DFT results

- H-terminated Si(111) with one H per top-layer Si atom, etch step (*Si)3SiH + HF(g) + HF(g) → (*Si)3SiF + HF(g) + H2(g) (HF replacing H, with a second HF as the proton's relay), 1.15 nm^2 surface supercell: ωB97M-V//r2SCAN+rVV10 (remark: r2SCAN+rVV10 missed its lab check on barriers) ΔE‡ relative to the adsorbed state 1.55 eV, TS energy relative to separated reactants 1.11 eV, transition-state energy relative to the adsorbed products 2.36 eV
- (2×1) phase of H-covered Ge(001), reaction H* + H* → H2(g) (recombinative desorption) with one atom from each of two neighbouring top atoms that aren't dimerised (GeH-H and SnH-H), periodic surface cell, 2.56 nm²: RPBE//r2SCAN+rVV10 (remark: r2SCAN+rVV10 missed its lab check on barriers; a lower path may exist) activation energy barrier (E$_a$) 1.35 eV, energy barrier of the reverse surface reaction, from adsorbed products 1.83 eV